Calculated properties

1. gaseous SnMeF3, name: trifluoro(methyl)tin: binary-encounter-Bethe (BEB) theory on G0W0 levels//ωB97X-D3(BJ) (remark: this method missed its lab check) maximum total electron-impact ionization cross section 9.34 Å²
2. reaction Ru(Me-amd)2(CO)2* → Ru(Me-amd)(CO)2* + Me-amd* on Al-terminated RuAl(100) precovered with 13.6 H per nm², 1.61 nm² cell, Me-amd: N,N'-dimethylacetamidinate: rev-vdW-DF2 (remark: this method missed its lab check on clean surfaces' barriers; the barrier may be far too high, as the path may not begin at the reactant's lowest pose; DFT didn't follow the whole path) activation energy (E_a) relative to the adsorbed reactant state 1.18 eV
3. ZnTe (F-43m) with Li on 3.12% of the Zn sites (5.6×10²⁰ cm⁻³), periodic array of neutral dopants, at the undoped r2SCAN+rVV10 lattice, no spin-orbit coupling: LAK on r2SCAN geometries (remark: not checked against measurements) number of mobile holes per impurity atom 1
4. O vacancy in a Ti₃AlC(001)/monoclinic HfO₂(001)/Ti₃AlC(001) stack, 9.3 Å from the electrode's outer plane at interface 2, in the monoclinic HfO2, at a site bonded to 4 Hf, 7.5×10¹³ per cm²: LAK (remark: one site in one model) charge state q(E_F = E_F,electrode) 0.00 e, number of electrons donated to the metal gate by the defect, Bader partitioning -0.01
5. Re diffusion along the Rh(111)/Ti-terminated TiN(111) coincidence interface, matched at 16:13 surface cells, rotated by 13.9°, TiN strained by -0.4% and -0.4%: RPBE (remark: the same calculation in r2SCAN missed its lab check; an idealized interface; metastable, as the host can rebuild around the defect; not relaxed in its magnetic state) E_seg relative to the most stable bulk Rh site (negative = bound) 0.20 eV
6. GaN, molybdenum interstitial defect (Moᵢ), charge +2, spin 1, about Cs symmetry, nucleus: Mo with 6 N at 2.08 to 2.43 Å and 5 Ga at 2.31 to 2.69 Å, part of the defect and with the most spin: HSE06 (remark: transition-metal guests' couplings missed their lab check; the orbital term is left out, and may be large) principal value of A(⁹⁵Mo) smallest in magnitude 55.1 MHz, principal value of A(⁹⁵Mo) second largest in magnitude 80.9 MHz, ⁹⁵Mo hyperfine A-tensor eigenvalue with the largest absolute value 96.9 MHz, ⁹⁵Mo Fermi-contact coupling A_FC (core-polarization part) 14.1 MHz
7. hexagonal BN, beryllium incorporated on the boron sublattice next to a boron vacancy (Be_B–V_B), at the measured lattice, charge -1, spin 1/2, about C1 symmetry, nucleus: N with 2 B at 1.39 to 1.41 Å, with the most spin: DD-PBE0 on HSE06 geometries isotropic hyperfine parameter A_iso of ¹⁴N 66.0 MHz, ¹⁴N dipolar HFCC A_dip (A∥ = A_iso + 2A_dip) 40.5 MHz, ¹⁴N nuclear quadrupole coupling constant 4.62 MHz, spin-up minus spin-down electron count in the atom's Voronoi cell 0.820 electrons
8. an O vacancy holding one H in amorphous In-W oxide (In:W = 14:1), Fermi level at the conduction band minimum, against ½O2 and ½H2: r2SCAN (remark: a learned potential made the glass; not checked against measurements; single trapped electrons weren't searched, and may be lower in hybrids) formation energy spread (1σ) over sites at charge +1 0.34 eV
9. Si, substitutional carbon atom next to a substitutional sulfur atom (C_Si–S_Si), net spin 1 μB at charge +1 and 0 μB at charge 0: DD-r2SCAN + one-dimensional multiphonon theory with HSE06 coupling (remark: other routes probably dominate; such values missed their lab check badly, and real capture can be far faster) direct multiphonon-emission cross section for conduction-band electron capture at 300 K, q = +1 2.3e-21 cm²
10. diamond (C), native carbon interstitial (Cᵢ), net spin 1 μB at charge -1 and 0 μB at charge -2, in a metastable form at charge -2: r2SCAN (remark: one charge would lose its carrier to a band; such values missed their lab check) reorganisation energy λ for q = -1, starting at the q = -2 equilibrium geometry 0.05 eV, HR factor, q = -1, starting at the q = -2 geometry 0.52, effective vibrational energy ħΩ of the charge -1 state along the -1/-2 configuration coordinate 96 meV, reorganisation energy λ for q = -2, starting at the q = -1 equilibrium geometry 0.05 eV, HR factor, q = -2, starting at the q = -1 geometry 0.51, effective vibrational energy ħΩ of the charge -2 state along the -1/-2 configuration coordinate 94 meV
11. the gas-phase dissociative ionization e⁻ + LaCl3(py) → LaCl3⁺ + pyridine + 2 e⁻, py: pyridine: r2SCAN-D4//ωB97X-D3(BJ) (remark: not checked against measurements) 0 K thermochemical limit for the reaction 11.21 eV
12. hydroxylated hexagonal La2O3(0001), with 10.0 OH per nm², C atom (bonded to 3 H and C; one of 2 alike) of intact adsorbed iPrOH, coverage 0.83 per nm²: r2SCAN ΔSCF on r2SCAN+rVV10 geometries (remark: its lab check passed, but had no case like this; one of several forms of this termination; the surface is metastable, as it has a lower form; a little less sure, as it converged slowly) C 1s core ionization energy (relative to the vacuum level of the surface with no adsorbate, calibrated using one experimental peak) 289.15 eV